Q: What does r2SCAN (VASP, relaxed, k points: 4) give for boron replacing silicon at site 1 (surrounded by 1 Ti and 4 Si) in atomic plane 1 of sample 23 of an amorphous Ti0.50Si0.50 contact on silicon?
A: The E_seg (bulk → site) is -0.66 eV, the electron Schottky barrier shift ΔφBn is 0.125 eV and the volume change on adding the dopant is -7.85 Å3.